Calculated properties

1. CdGaPSe (space group R3m): PET-OMat-S (machine-learned potential) elastic stiffness constant C44 25.00 GPa, isotropic Poisson ratio (VRH) 0.282, polycrystalline longitudinal elastic wave velocity v_l 4.393 km/s, polycrystalline transverse sound velocity 2.421 km/s, elastic-constant Debye temperature T_D 275.3 K
2. In₂GaP₂As (space group #71): PBEsol elastic-constant Debye temperature T_D 287.7 K
3. Ga₆AlInAs₇Sb (space group #8), uniaxially strained by -0.5% along [001]: HSE06 theoretical electronic band gap 1.1 eV
4. Ba2Ge2AsP3 (space group C2), +0.8% uniaxial strain along [001]: PBEsol theoretical minimum direct band gap 0.488 eV
5. Nb₃Mo₁₃ (space group #38): HSE06 volume per atom 16 Å³ per atom
6. arsenic monoxide (space group #36), at 4.5 gigapascals: rev-vdW-DF2 DOS within ~0.4 eV of E_F 0.253 states/eV per atom
7. MnFePtNi (space group #99), at 3 gigapascals: PBEsol (remark: not the ground state) volumetric strain -1.555 %
8. CdZnSeTe (space group #9): LDA theoretical minimum direct band gap 0.602 eV
9. AgCdGaTe₂Se (space group #9): HSE06 volume per atom 30 Å³ per atom
10. Lu₂C (space group #164): PET-OMat-S (machine-learned potential) B_0 60 GPa
11. Ta3Co4Ge2Si2 (space group Immm): r2SCAN+rVV10 formation energy -0.4 eV atom⁻¹
12. Al₈P₅As₃ (space group #38): PBEsol formation energy -0.5 eV atom⁻¹